r2SCAN on HSE06 geometries predicts that a titanium–fluorine defect pair (Ti_Zr–F_i) in monoclinic zirconia in P2_1/c, #14 (charge -2, spin 1/2, about C1 symmetry, nucleus: Zr with 7 O at 2.03 to 2.33 Å, 3.74 Å from the atom with the most spin) (remark: hardly checked against measurements for such a metal; the isotropic part lacks core polarization; in a test radical the isotropic part was over 25% off the all-electron value) has an axial ⁹¹Zr hyperfine coupling b (A∥ = a + 2b) of -0.70 MHz.